Simulation summary

Na2Li2TiS2O2 in C2/m by HSE06 -> mean distance from the Ti site to its 4 nearest neighbours 2.074 Å
Hg2Cd4S3Se3 in P3m1, under biaxial strain of -0.8% in the (0001) plane by PBEsol -> volume 26.5 Å³ per atom
TaTiCo2 in Pmmm, Pmmm site ordering by PBEsol (remark: doubtful) -> volume 13.3 Å³ per atom
Cr4Co2CAs in P-3m1 by PET-OMat-S (machine-learned potential) -> lowest optical phonon at the zone centre (negative if imaginary) 65.75 cm⁻¹
RbBrI6 in R-3m by r²SCAN -> hole mass (harmonic mean over directions) 1.826 m_e
TaAuGa2 in P4/mmm by AM05 -> volume 15.8 Å³ per atom
Mo2InC in R3m by PBEsol -> density of states within about 0.2 eV of the Fermi level 0.580 states/eV per atom, mean Fermi velocity 4.459 10⁵ m/s
BaCuSbTe3 in P21/m by SG4 -> hole mass (harmonic mean over directions) 0.775 m_e
MgCo2O3 in C2/m by PET-OMat-S (machine-learned potential) -> bulk modulus 151 GPa
germanium ditelluride in P21/c by r2SCAN+D3(BJ) -> calculated smallest direct gap 0.510 eV
IrPtNi2Al4 in I4mm, uniaxial strain ∥ [110]: +3% by r²SCAN -> lattice constant a 4.110 Å, lattice constant c 12.34 Å, density 9.769 g/cm³, mean distance to the nearest neighbour 2.540 Å, shortest distance from Ir to its first shell of neighbours 2.537 Å, longest distance from Ir to its first shell of neighbours 3.099 Å
UIr2Ge2 in I4/mmm, under biaxial strain of +2% in the (001) plane by r²SCAN (remark: not the ground state; doubtful) -> lowest optical phonon at the zone centre (negative if imaginary) 84.56 cm⁻¹